clean (1̄11) facet of m-HfO₂, reaction Hf* + 2 Ga(CH3)3(g) → [2 Ga in Hf's place, with 2 CH3 adsorbed]* + Hf(CH3)4(g) at a top Hf atom (originally bonded to 6 O), lateral cell area of 1.31 nm²; RPBE//r2SCAN+rVV10 (remark: not checked against measurements); reaction energy for the conversion step 3.99 eV
clean MgO(100), reaction Mg* + Al(C2H5)3(g) → [1 Al in Mg's place, with 1 C2H5 adsorbed]* + Mg(C2H5)2(g) at a top Mg atom (originally bonded to 5 O), lateral cell area of 1.41 nm²; r2SCAN+rVV10 (remark: not checked against measurements); reaction energy for the conversion step 1.19 eV